DFT results

Within MS1, Ga substituting for Sn (site 2 of 4) in Sn2GeSi2 (P1) (1 in 12) (remark: doubtful: it includes the strain energy of another functional's geometry) is found to have a ΔE_sub of 0.1 eV.
Bromine on the fluorine site (Br(F)) in K₃SeO₄F (I4/mcm, tetragonal) (1 in 4) was studied in PBEsol (remark: doubtful: this method may have relaxed the cell to another structure than the given one), where its ΔE_sub equals 1.9 eV.
Within HSE06, silicon on the germanium site (Si(Ge)) in Fe₂ThGe₂ (I4/mmm, tetragonal) (1 in 10) is found to have a ΔE_sub of -0.6 eV.
Within PBEsol, zinc on the gallium site (Zn(Ga)) (site 1 of 3) in Ga₅In₂Sb₇ (I4̄m2, tetragonal) (1 in 10) is found to have a ΔE_sub of 0.4 eV.
Within PBEsol, indium on the aluminum site (In(Al)) in MnAl (manganese aluminum) (P4/mmm, tetragonal) (1 in 16) is found to have a ΔE_sub of 1.4 eV.
Within SevenNet-l3i5 (machine-learned potential), zinc on the copper site (Zn(Cu)) in NiCu₂AsS₄ (I4̄2m, tetragonal) (1 in 8) is found to have a ΔE_sub of -0.7 eV.
Within HSE06, Ir substituting for Ge in Hf3Ge2 (P4/mbm) (1 in 12) is found to have a ΔE_sub of 0.4 eV.
As substituting for Te (site 1 of 2) in Pb5S2Te3 (C2/m) (1 in 9) was studied in r2SCAN, where its ΔE_sub equals 1.4 eV.
Within MS0, Ta substituting for Ag in hcp Ag (P63/mmc) (1 in 36) (remark: doubtful: it includes the strain energy of another functional's geometry) is found to have a ΔE_sub of 1.9 eV.
Within r2SCAN, Ca substituting for Sr (site 2 of 2) in Sr2CuSi (R3m) (1 in 26) is found to have a ΔE_sub of -0.1 eV.
Tin on the indium site (Sn(In)) (next to 2 In and 8 Sb) in In₆AsSb₅ (P4mm, tetragonal) (1 in 12) was studied in PET-MAD-S 1.6 (machine-learned potential), where its ΔE_sub equals 0.2 eV.
As substituting for Sn in Ti2SnN (P63/mmc) (1 in 8) was studied in HSE06 (remark: doubtful), where its ΔE_sub equals -0.3 eV.
Bismuth on the phosphorus site (Bi(P)) in Ag₃PS₄ (silver orthothiophosphate) (Pmn2₁, orthorhombic) (1 in 4) was studied in BEEF-vdW (remark: doubtful: it includes the strain energy of another functional's geometry), where its ΔE_sub equals 1.5 eV.
Silicon on the germanium site (Si(Ge)) in Ga₃NiSc₃Ge₂ (P31m, trigonal) (1 in 6) was studied in r2SCAN+rVV10, where its ΔE_sub equals 0.1 eV.
Se substituting for Te in La4SbAs2Te (P2/m) (1 in 4) was studied in optB88-vdW (remark: doubtful: it includes the strain energy of another functional's geometry), where its ΔE_sub equals -0.7 eV.
Within HSE06, Sc substituting for Pt in L10 CoPt (P4/mmm) (1 in 16) (remark: doubtful: the cell isn't fully relaxed) is found to have a ΔE_sub of -0.7 eV.
W substituting for Si in orthorhombic SiS2 (Ibam) (1 in 16) was studied in PET-OMat-S (machine-learned potential) (remark: doubtful: it includes the strain energy of another functional's geometry), where its ΔE_sub equals 2.5 eV.
Silicon on the arsenic site (Si(As)) (site 2 of 3) in AlGa₂As₃ (C2, monoclinic) (1 in 24) was studied in PET-OMat-S (machine-learned potential), where its ΔE_sub equals 1.2 eV.
Within r2SCAN+SOC, Au substituting for Cu (next to 7 La and 2 Ru) in La4RuCu3 (Pmm2) (1 in 12) (remark: doubtful: it includes the strain energy of another functional's geometry) is found to have a ΔE_sub of -1.5 eV.
Hafnium on the vanadium site (Hf(V)) (site 1 of 4) in V₈Ti₃Zr (P3m1, trigonal) (1 in 24) was studied in HSE06, where its ΔE_sub equals 1.1 eV.
Gallium on the silicon site (Ga(Si)) in NiIrSi (F4̄3m, cubic) (1 in 8) was studied in rev-vdW-DF2 (remark: doubtful: it includes the strain energy of another functional's geometry), where its ΔE_sub equals 1.5 eV.
Sn substituting for Bi in Y4Bi3 (I-43d) (1 in 12) was studied in PET-MAD-S 1.6 (machine-learned potential), where its ΔE_sub equals -0.1 eV.
Gallium on the silicon site (Ga(Si)) in In₂Ag₂SiS₆ (Cc, monoclinic) (1 in 4) was studied in r2SCAN, where its ΔE_sub equals 1.3 eV.
Yttrium on the palladium site (Y(Pd)) in C11b PdTi₂ (1 in 9) was studied in PBEsol, where its ΔE_sub equals 2.8 eV.